DFT results

Na2BiSb (P21/c, monoclinic) was studied in r2SCAN+rVV10, where its E_form equals -0.4 eV atom⁻¹.